Ti3MoAl2 [Cmmm]; PBEsol; Debye temperature derived from elastic moduli 456.6 K